First-principles data

r²SCAN gives a Zn atom (bonded to 4 O; 2.82 Å from the defect) at interstitial H (charge -1; as H on metal; nearest metals Zn at 1.7 Å, Ga at 1.7 Å, Zn at 2.8 Å, Ga at 3.1 Å and Ga at 3.1 Å) in amorphous ternary oxide containing gallium and zinc in a mole ratio of 5 to 1 (remark: not checked against measurements; a learned potential made the glass; usually not the lowest form at this charge; without the cell's charged background, about 0.2 eV higher per unit of positive charge; with the core hole its sign may differ) a ΔEB(Zn 1s, initial state) with respect to the pristine-film Zn average of -0.20 eV and an initial-state chemical shift of the Zn 1s XPS binding energy from the same atom's defect-free value of -0.07 eV. r²SCAN predicts that a Zn atom (bonded to 4 O; to 5 O without the defect; 2.29 Å from the defect) at an O vacancy (charge +2; the missing O was bonded to 1 In, 1 Ga and 2 Zn; nearest metals In at 2.2 Å, Zn at 2.3 Å, Ga at 2.5 Å, Zn at 2.6 Å and In at 3.6 Å) in amorphous mixed oxide of indium, gallium and zinc in the atomic proportions 3:2:1 (remark: not checked against measurements; a learned potential made the glass; includes a lasting rearrangement of the glass; without the cell's charged background, about 0.2 eV higher per unit of positive charge; with the core hole its sign may differ) has a ΔEB(Zn 1s, initial state) with respect to the pristine-film Zn average of 0.49 eV and an initial-state chemical shift of the Zn 1s XPS binding energy from the same atom's defect-free value of 0.58 eV. r²SCAN gives a Zn atom (bonded to 4 O; to 5 O without the defect; 3.88 Å from the defect) at interstitial H (charge -1; as a hydroxyl; nearest metals Zn at 2.3 Å, Zn at 2.3 Å, Zn at 2.6 Å, In at 2.6 Å and In at 2.6 Å) in amorphous ternary oxide containing indium and zinc in a mole ratio of 1 to 5 (remark: not checked against measurements; a learned potential made the glass; metals trap two of the electrons, and in HSE06 such forms are almost never as stable as charge +1; without the cell's charged background, about 0.2 eV higher per unit of positive charge; with the core hole its sign may differ) a ΔEB(Zn 1s, initial state) with respect to the pristine-film Zn average of 0.49 eV and an initial-state chemical shift of the Zn 1s XPS binding energy from the same atom's defect-free value of 0.20 eV. r²SCAN gives a Zn atom (neighbours O at 1.91, 1.99 and 2.03 Å; H at 1.70 Å; nearest metal Zn at 2.87 Å; 1.7 Å from the defect) at an O vacancy holding one H (charge -1; as H on metal; the missing O was bonded to 1 In, 1 Ga and 2 Zn; nearest metals Ga at 1.7 Å, Zn at 1.9 Å, In at 2.1 Å, Zn at 2.2 Å and Zn at 3.4 Å) in amorphous phase of InGaZnO4 (270 K/ps quench) (remark: not checked against measurements; a learned potential made the glass; metals trap two of the electrons, and in HSE06 such forms are almost never as stable as charge +1; without the cell's charged background, about 0.2 eV higher per unit of positive charge; with the core hole its sign may differ) a ΔEB(Zn 1s, initial state) with respect to the pristine-film Zn average of 0.66 eV and an initial-state chemical shift of the Zn 1s XPS binding energy from the same atom's defect-free value of 0.32 eV. r²SCAN predicts that a Zn atom (neighbours O at 1.87, 1.94, 2.05 and 2.14 Å; nearest metal Zn at 2.78 Å; 2.74 Å from the defect) at an O vacancy (charge +2; the missing O was bonded to 2 In and 2 Zn; nearest metals In at 2.3 Å, In at 2.5 Å, Zn at 2.5 Å, Zn at 2.7 Å and Zn at 2.8 Å) in amorphous mixed oxide of indium, gallium and zinc in the atomic proportions 5:1:3 (remark: not checked against measurements; a learned potential made the glass; includes a lasting rearrangement of the glass; without the cell's charged background, about 0.2 eV higher per unit of positive charge; with the core hole its sign may differ) has a ΔEB(Zn 1s, initial state) with respect to the pristine-film Zn average of 0.45 eV and an initial-state chemical shift of the Zn 1s XPS binding energy from the same atom's defect-free value of 0.57 eV. r²SCAN gives a Zn atom (bonded to 4 O; 3.60 Å from the defect) at interstitial H (charge -1; as H on metal; nearest metals Zn at 1.7 Å, In at 1.9 Å, Zn at 2.2 Å, Zn at 3.3 Å and In at 3.5 Å) in amorphous In-Ga-Zn oxide (In:Ga:Zn = 5:1:6) (remark: not checked against measurements; a learned potential made the glass; usually not the lowest form at this charge; without the cell's charged background, about 0.2 eV higher per unit of positive charge; with the core hole its sign may differ) a ΔEB(Zn 1s, initial state) with respect to the pristine-film Zn average of 0.06 eV and an initial-state chemical shift of the Zn 1s XPS binding energy from the same atom's defect-free value of 0.22 eV. r²SCAN gives a Zn atom (bonded to 5 O; 2.63 Å from the defect) at an O vacancy holding one H (charge -1; as H on metal; the missing O was bonded to 4 In; nearest metals In at 2.0 Å, In at 2.4 Å, Zn at 2.6 Å, In at 2.8 Å and In at 2.8 Å) in amorphous mixed oxide of indium, gallium and zinc in the atomic proportions 10:1:1 (remark: not checked against measurements; a learned potential made the glass; it may ionize in a larger cell; metals trap two of the electrons, and in HSE06 such forms are almost never as stable as charge +1; includes a lasting rearrangement of the glass; without the cell's charged background, about 0.2 eV higher per unit of positive charge; with the core hole its sign may differ) a ΔEB(Zn 1s, initial state) with respect to the pristine-film Zn average of 0.11 eV and an initial-state chemical shift of the Zn 1s XPS binding energy from the same atom's defect-free value of 0.12 eV. r²SCAN predicts that a Zn atom (bonded to 4 O; 2.93 Å from the defect) at interstitial H (charge +1; as a hydroxyl; nearest metals Ga at 2.4 Å, Zn at 2.4 Å, Ga at 2.7 Å, Ga at 2.7 Å and Zn at 2.9 Å) in amorphous ternary oxide containing gallium and zinc in a mole ratio of 1 to 1 (remark: not checked against measurements; a learned potential made the glass; includes a lasting rearrangement of the glass; without the cell's charged background, about 0.2 eV higher per unit of positive charge; with the core hole its sign may differ) has a ΔEB(Zn 1s, initial state) with respect to the pristine-film Zn average of -0.21 eV and an initial-state chemical shift of the Zn 1s XPS binding energy from the same atom's defect-free value of 0.09 eV. r²SCAN gives a Zn atom (bonded to 4 O; 2.45 Å from the defect) at interstitial H (charge -1; as a hydroxyl; nearest metals Zn at 2.2 Å, Zn at 2.5 Å, Zn at 2.6 Å, In at 2.8 Å and In at 2.9 Å) in amorphous In-Zn oxide (In:Zn = 1:2) (remark: not checked against measurements; a learned potential made the glass; it may ionize in a larger cell; metals trap two of the electrons, and in HSE06 such forms are almost never as stable as charge +1; without the cell's charged background, about 0.2 eV higher per unit of positive charge; with the core hole its sign may differ) a ΔEB(Zn 1s, initial state) with respect to the pristine-film Zn average of 0.13 eV and an initial-state chemical shift of the Zn 1s XPS binding energy from the same atom's defect-free value of 0.04 eV. r²SCAN gives a Zn atom (bonded to 4 O; 2.77 Å from the defect) at an O vacancy holding two H (charge 0; as two H on metals; the missing O was bonded to 4 Zn; nearest metals Zn at 1.8 Å, Zn at 2.1 Å, Zn at 2.4 Å, Zn at 2.8 Å and Ga at 3.4 Å) in amorphous mixed oxide of indium, gallium and zinc in the atomic proportions 1:3:6 (remark: not checked against measurements; a learned potential made the glass; with the core hole its sign may differ) a ΔEB(Zn 1s, initial state) with respect to the pristine-film Zn average of 0.41 eV and an initial-state chemical shift of the Zn 1s XPS binding energy from the same atom's defect-free value of 0.62 eV. r²SCAN gives a Zn atom (bonded to 4 O; 2.43 Å from the defect) at interstitial H (charge -1; as a hydroxyl; nearest metals Zn at 2.4 Å, Ga at 2.4 Å, In at 2.7 Å, Zn at 2.8 Å and Zn at 2.8 Å) in amorphous mixed oxide of indium, gallium and zinc in the atomic proportions 1:3:2 (remark: not checked against measurements; a learned potential made the glass; metals trap two of the electrons, and in HSE06 such forms are almost never as stable as charge +1; without the cell's charged background, about 0.2 eV higher per unit of positive charge; with the core hole its sign may differ) a ΔEB(Zn 1s, initial state) with respect to the pristine-film Zn average of 0.31 eV and an initial-state chemical shift of the Zn 1s XPS binding energy from the same atom's defect-free value of 0.12 eV. r²SCAN gives a Zn atom (bonded to 5 O; to 4 O without the defect; 3.95 Å from the defect) at interstitial H (charge -1; as H on metal; nearest metals Zn at 1.6 Å, Zn at 1.8 Å, Zn at 2.7 Å, Zn at 3.0 Å and Ga at 3.1 Å) in amorphous mixed oxide of indium, gallium and zinc in the atomic proportions 1:1:4 (remark: not checked against measurements; a learned potential made the glass; usually not the lowest form at this charge; without the cell's charged background, about 0.2 eV higher per unit of positive charge; with the core hole its sign may differ) a ΔEB(Zn 1s, initial state) with respect to the pristine-film Zn average of -0.41 eV and an initial-state chemical shift of the Zn 1s XPS binding energy from the same atom's defect-free value of -0.42 eV.